## polar orthorhombic (Pca21) Hf0.5Zr0.5O2, (111) film at +1% biaxial strain, one quasi-random Hf16Zr16O64 cell
HSE06 on r2SCAN+rVV10 geometries results
remark: not checked against measurements
calculated band gap: 5.7 eV

## polar orthorhombic (Pca21) HfO2 with Ca on 3.12% of the cation sites, compensating vacancies on 1.56% of the O sites and uncompensated vacancies on 1.56% of the O sites, stress-free, one quasi-random Hf31CaO62 cell
r2SCAN+rVV10 results
remark: not checked against measurements
calculated band gap (counting any defect levels): 1.9 eV

## titanium-doped Hf0.5Zr0.5O2 in the polar Pca2_1 phase, Ti on 6.25% of cation sites, (111) film at -1% biaxial strain, one quasi-random Hf15Zr15Ti2O64 cell
r2SCAN+rVV10 results
remark: not checked against measurements
calculated band gap (counting any defect levels): 3.4 eV

## tetragonal (P42/nmc) HfO2, clamped to the polar phase's (101) plane at +3% biaxial strain, in its own lowest orientation
r²SCAN results
remark: not checked against measurements; the tetragonal cell is distorted, and is tetragonal only on average
calculated band gap: 5.3 eV

## Gd-substituted polar orthorhombic Hf0.5Zr0.5O2 with Gd on 18.8% of cation sites and 4.69% of the O sites vacant to compensate it, stress-free, one quasi-random Hf13Zr13Gd6O61 cell
HSE results
remark: not checked against measurements; the polar phase is strongly distorted; a more distorted form of the stress-free polar phase is lower; 4f levels left out
calculated band gap (counting any defect levels): 5.4 eV

## antipolar orthorhombic (Pbca) HfO2 with Sr on 3.12% of the cation sites and compensating vacancies on 1.56% of the O sites, clamped to the polar phase's (001) plane at +3% biaxial strain, in its own lowest orientation, one quasi-random Hf31SrO63 cell
DFT-LDA results
remark: not checked against measurements
calculated band gap (counting any defect levels): 4.0 eV

## wurtzite Al0.67Sc0.33N with 16.7% La on the cation sublattice, (0001) film at -2% biaxial strain, one quasi-random Al24Sc16La8N48 cell
HSE06 on r2SCAN+rVV10 geometries results
remark: this method missed its lab check
calculated band gap (counting any defect levels): 3.3 eV

## perovskite-type SrTiO3 co-doped on the Ti sublattice with 1 Ga and 1 Nb per 4 formula units, lowest arrangement found, stress-free, space group P4
HSE06 on r2SCAN+rVV10 geometries results
remark: not checked against measurements
calculated band gap: 3.1 eV